First-principles data

Q: What does DFT-r2SCAN give for GeSb2Se6Si in R3, no. 146 (remark: doubtful: it includes the strain energy of another functional's geometry)?
A: The enthalpy of mixing ΔH_mix from the R-3 end members SiSbSe3 and GeSbSe3 is -1.274 meV/atom.